Within PBEsol, SrBi3 (space group Pm-3m) is found to have an average nearest-neighbor distance of 3.526 angstrom, a lattice parameter along the a axis of 4.987 angstrom and an average of the 12 shortest interatomic distances from the Sr site of 3.526 angstrom. Measurements on it find a = 5.042 Å (L1_2).
the Ir-Cu compound IrCu (space group No. 123) (using the NiCu cell parameters) was studied in PBEsol, where its average nearest-neighbor distance equals 2.466 angstrom and its average of the 12 shortest interatomic distances from the Ir site equals 2.481 angstrom.